{"formula": "Pd2CuAl3", "sg": "P4/mmm", "xc": "SOGGA", "ΔHf [eV per atom]": -0.68}
{"formula": "GaAl2B2P5", "sg": "Imm2", "xc": "PET-OMAD-S (machine-learned potential)", "ΔHf [eV per atom]": -0.29}
{"formula": "ScTiCu4GeAl", "sg": "P4/mmm", "xc": "AM05", "ΔHf [eV per atom]": -0.32}
{"formula": "ZrTe4", "sg": "P4/mcc", "xc": "hybrid DFT (HSE06)", "remark": "doubtful: it includes the strain energy of another functional's geometry", "ΔHf [eV per atom]": -0.68}
{"formula": "ZrSiO4", "sg": "F-43m", "xc": "DFT (LDA)", "ΔHf [eV per atom]": -3.25, "experimental value": "ZrSiO4 (tetragonal, I41/amd): formation enthalpy -3.437 eV/atom"}
{"formula": "Cs2TlTaSe4", "sg": "I-42m", "xc": "MACE-MPA-0+D3(BJ) (machine-learned potential)", "ΔHf [eV per atom]": -0.95}
{"formula": "In3As2N", "sg": "Cmc21", "xc": "PBEsol+D3(BJ)", "remark": "doubtful: it includes the strain energy of another functional's geometry", "ΔHf [eV per atom]": -0.12}
{"formula": "CuGeAsTe", "sg": "R3m", "xc": "DFT (LDA)", "ΔHf [eV per atom]": -0.01}
{"formula": "WRu2Ir", "sg": "P4/mmm", "xc": "hybrid DFT (HSE06)", "remark": "doubtful: it includes the strain energy of another functional's geometry", "ΔHf [eV per atom]": -0.22}
{"formula": "MgLaPd2", "sg": "R-3m", "xc": "r²SCAN+SOC", "ΔHf [eV per atom]": -0.76}
{"formula": "GeSiCSn", "sg": "R3m", "xc": "DFT (PBEsol)", "ΔHf [eV per atom]": 0.36}
{"formula": "MgRuTe", "sg": "F-43m", "xc": "DFT (PBEsol)", "ΔHf [eV per atom]": -0.07}